orthorhombic AlMgNO (Pmc21); DFT-PBEsol; formation enthalpy: -2.04 eV/atom
YTaN2O (Ima2); DFT-PBEsol; formation enthalpy: -2.06 eV/atom
tetragonal intermetallic Hf5Mn4Cu (P4/mmm); DFT-r2SCAN (remark: doubtful); formation enthalpy: -0.05 eV/atom
orthorhombic SnBr2 (tin bromide) (Pnma); DFT (LDA) (remark: doubtful: it includes the strain energy of another functional's geometry); formation enthalpy: -1.03 eV/atom [observed: formation enthalpy -63.6 kcal/mol (single crystal, 298 K)]
Ba3LaZn4 (P4/mmm); DFT-r2SCAN; formation enthalpy: -0.20 eV/atom
rhombohedral IrRu3Ge4 (iridium ruthenium germanide) (R3); DFT-PBEsol; formation enthalpy: -0.28 eV/atom
rhombohedral TiBaO3; DFT-HSE06 (remark: doubtful: it includes the strain energy of another functional's geometry); formation enthalpy: -3.28 eV/atom [observed: TiBaO3 (P4mm): formation enthalpy -3.424 eV/atom]
tetragonal ScZrP2 (scandium zirconium phosphide) (P4/mmm); DFT-HSE06 (remark: doubtful: it includes the strain energy of another functional's geometry); formation enthalpy: -1.63 eV/atom
monoclinic Ni2SnSeS2 (C2/m); DFT-r2SCAN; formation enthalpy: -0.38 eV/atom
tetragonal LuBiO4 (lutetium bismuth oxide) (I41/a); DFT-r2SCAN; formation enthalpy: -2.18 eV/atom
tetragonal intermetallic Ni4Au3 (I4/mmm); BEEF-vdW (remark: doubtful: it relaxed to a cell whose proportions differ from the given one's by over 8%); formation enthalpy: 0.09 eV/atom
orthorhombic intermetallic TiV2Mo (Immm); DFT-HSE06; formation enthalpy: -0.03 eV/atom
trigonal intermetallic CoFe (P-3m1); DFT-r2SCAN (remark: not the ground state); formation enthalpy: 0.09 eV/atom
tetragonal Nb7Si (niobium silicide) (I4/mmm); DFT-PBEsol; formation enthalpy: -0.11 eV/atom
trigonal PtNbS3Se (P3m1); rVV10; formation enthalpy: -0.70 eV/atom
tetragonal FeN (iron nitride) (I4/mmm); WC (remark: doubtful: it includes the strain energy of another functional's geometry); formation enthalpy: -0.12 eV/atom
monoclinic Ag2AlGaTe4 (silver aluminum gallium telluride) (Pc); DFT-HSE06; formation enthalpy: -0.45 eV/atom
tetragonal AuZn2Ge (gold zinc germanide) (P4/mmm); DFT-PBEsol; formation enthalpy: 0.01 eV/atom
orthorhombic intermetallic Zr4CoGa3 (Pmm2); DFT-r2SCAN; formation enthalpy: -0.56 eV/atom
Cu2PbSeS2 (Cc); SOGGA; formation enthalpy: -0.20 eV/atom
orthorhombic intermetallic Ti5Co6Cu (Immm); r2SCAN+rVV10; formation enthalpy: -0.25 eV/atom
trigonal BiCaAsO6 (P312); DFT-HSE06; formation enthalpy: -1.57 eV/atom
monoclinic intermetallic Ag2AuIn4 (C2/m); AM05 (remark: doubtful: it includes the strain energy of another functional's geometry); formation enthalpy: -0.06 eV/atom
β-MoGe2 (I4/mmm); RPA@r2SCAN; formation enthalpy: -0.15 eV/atom